## LuRhSn(101̄1) surface (space group P6̄2m)
DFT-r2SCAN results
E_surf: 1.38 J m⁻²

## Y₃InO₆ (space group R3̄), Va_In⁰, under indium-rich conditions
DFT-r2SCAN results
ΔE_f: 9.02 eV

## MgGa2Al (space group Pnma)
r²SCAN+rVV10 results
elongation of the equilibrium crystal habit: 1.1
Wulff shape flatness: 1.11
percentage area of the main crystallographic form in the equilibrium habit: 36 %
average surface energy of the equilibrium crystal shape: 0.82 J m⁻²
5 nm particle formation energy: 0.056 eV/atom
sphericity of the Wulff shape: 0.94

## Cu₂HgGeTe₃Se (space group Cm)
r²SCAN+rVV10 results
modulus of rigidity: 23 GPa
elastic modulus: 60 GPa

## 1T-VSe₂
r²SCAN+rVV10 results
remark: the magnetic order is undecided
maximum local moment m_max: 1.23 μ_B
magnetisation μ_0M: 0.20 T
unsigned degree of spin polarisation at E_F: 83 %
energy of the lowest non-ferromagnetic order relative to the ferromagnetic state: 3 meV per magnetic atom

## SrHf2N3 (space group P-3m1), neutral N vacancy
DFT-r2SCAN results
change in total supercell magnetisation on introducing a vacancy: 0.00 μ_B

## CuTaO3 (space group R-3c), elements: metals
DFT-r2SCAN results
minimum site-exchange energy of two unlike atoms: 1.45 eV

## In₂Hf₄N₃ (space group P3̄m1)
DFT-r2SCAN results
heat of formation: -1.31 eV/atom